DFT results

## NbCu2KSe4 in Pm, point defect Ni_Cu (site 2 of 2), 1/8 substitution
PET-OMat-S (machine-learned potential) results
substitutional energy: 0.31 eV

## Hf2ZnIn in P4/mmm
PBEsol results
single-crystal elastic constant C33: 156.6 GPa
single-crystal elastic constant C44: 76.83 GPa
Poisson's ratio (Hill): 0.308
polycrystalline P-wave velocity: 3.938 km s⁻¹
S-wave velocity of the polycrystalline material: 2.074 km s⁻¹
θD from elastic constants: 258.8 K

## Zr7C2N5 in C2/m, point defect H_i^{0}, 42-atom simulation cell, with respect to the elemental phases
GAM results
remark: doubtful: it includes the strain energy of another functional's geometry
formation energy: 1.13 eV

## HgCuAgGeSe4 in I-4, point defect Ga_Hg, 1/4 substitution
HSE06 results
remark: doubtful: it includes the strain energy of another functional's geometry
substitutional energy: 0.00 eV

## Sr2PtNSb in P4/mmm, Y substituting for Sr, 1 in 12
mBEEF results
remark: doubtful: it includes the strain energy of another functional's geometry
substitutional energy: -0.04 eV

## Al8Ag in I4/mmm, (100) slab, slab thickness = 12.8 Å
r²SCAN+SOC results
surface energy γ: 1.10 J/m^2

## Pb8Sn4S9BrSe2 in P1, middle pair
LDA results
remark: doubtful: a label or description may not fit the structure that was computed
binding energy Eb of the defect pair (negative for attraction): 0.345 eV

## Ti13Ni2 in P-1, Mo substituting for Ti (next to 3 Ni and 11 Ti), 3.85% Mo
PBEsol results
D(E) averaged from about 0.4 eV below to about 0.4 eV above EF: 1.323 states/eV per atom

## Au2MnMg, (110) slab, approximately 9 Å thick, with Al on the outermost Mg sites
HSE03 results
theoretical band-gap energy: 0.00 eV

## Ga4Al2AsSb5 in P1, Sn substituting for Ga (next to 4 Sb), 1 in 12
r²SCAN results
theoretical widest gap in the density of states around EF: 0.684 eV
theoretical E_LUMO − E_HOMO: 0.000 eV

## MgSe2 in Pnnm, point defect Se_Mg^{0}, 24-site supercell, μ_Se at the Se-rich limit
PBEsol results
formation energy: 1.39 eV

## Cu2GeSSe2 in Cm, point defect P_S, 1/6 substitution
PET-OMAD-S (machine-learned potential) results
substitutional energy: 0.30 eV

## Te4O9 in R-3
rev-vdW-DF2 results
theoretical widest gap in the density of states around EF: 2.119 eV
theoretical E_LUMO − E_HOMO: 2.119 eV

## MoNbTaS5Se in P1
r²SCAN+D3(BJ) results
average distance from Nb to its 6 nearest neighbors: 2.483 angstrom

## silicon dioxide in P6322, point defect Cr_Si, 1/12 substitution
PBEsol results
substitutional energy: 4.05 eV

## SnInAu2, (100) slab, approximately 8 Å in thickness, {11-20}-oriented in the parent hexagonal frame, silver in place of the outermost indium
r²SCAN results
work function Φ: 4.48 eV

## alpha-titanium aluminium carbide 312, point defect Pt_Al, 1/8 substitution
r²SCAN results
lattice parameter along the a axis: 3.062 angstrom
lattice constant c: 18.63 angstrom
average bond length at the dopant site (12 nearest neighbors): 2.964 angstrom
relative change in volume per atom: -0.456 %

## GaRhFeZr in F-43m
PBEsol results
D(E) averaged from about 0.4 eV below to about 0.4 eV above EF: 0.352 states/eV per atom

## Ag2PdO2 in C2/m, (110) surface, 8.5 Å film
HSE06 results
electron affinity χ: 4.95 eV

## La2AsSe in I41/amd
PBEsol results
compression modulus: 75 GPa

## Al2Ag5 in I4/mmm, (110) slab, slab thickness = 4.3 Å
r²SCAN results
remark: doubtful
D(E) averaged from about 0.2 eV below to about 0.2 eV above EF: 0.466 states/eV per atom

## PtNb2 in P4/nmm
MACE-MPA-0 (machine-learned potential) results
compression modulus: 205 GPa

## In4PtMg in I4/mcm
PBEsol results
compression modulus: 72 GPa

## Li6PO5Cl in F-43m
DD-PBE0 results
theoretical widest gap in the density of states around EF: 9.360 eV
theoretical E_LUMO − E_HOMO: 9.360 eV

## GaCrSe3 in Cc, point defect Ni_Cr, 1/6 substitution
rVV10 results
net magnetic moment of the simulation cell (spin only): 16 Bohr magnetons
maximum atom-resolved spin moment: 2.951 Bohr magnetons

## Sr2Ag2ZrS5 in C2/m, (010) surface, 7.7 Å film
HSE06 results
ionisation energy: 6.05 eV

## ordered PbSnSe0.5STe0.5 in Amm2
LDA results
remark: doubtful: it includes the strain energy of another functional's geometry
Pb2Sn2S3Te–Pb2Sn2Se3Te mixing energy (Amm2 endmembers as reference): 4.984 meV/atom

## 1T-NbS2 in P-3m1, As substituting for S, 1 in 18
sX-LDA results
D(E) averaged from about 0.4 eV below to about 0.4 eV above EF: 0.456 states/eV per atom

## strontium oxyorthosilicate in P4/ncc, point defect In_Si, 1/4 substitution
r²SCAN results
net magnetic moment of the simulation cell (spin only): 1 Bohr magnetons
maximum atom-resolved spin moment: 0.258 Bohr magnetons

## In3Cu2Au3Pd in P-62m, (10-10) slab, slab thickness = 13.2 Å
r²SCAN results
surface energy γ: 0.99 J/m^2

## ordered TaW0.5Mo0.5Se4 in P1, point defect As_Se (site 7 of 8), 1/16 substitution
optB88-vdW results
remark: doubtful: it includes the strain energy of another functional's geometry
substitutional energy: 1.64 eV

## Zn2CdSeTe2 in C222, point defect As_Se, 1/4 substitution
vdW-DF2 results
theoretical E_LUMO − E_HOMO: 0.000 eV